{"compound": "HCOO/Mo(321)", "system": "cell cross-section 1.11 nm^2", "method": "RPBE//rev-vdW-DF2", "remark": "at best metastable in rev-vdW-DF2; a forced packing, past saturation", "E_f/adsorbate (mean) at 13.5 per nm², gas references H2O, CH4 and H2 [eV]": 2.56}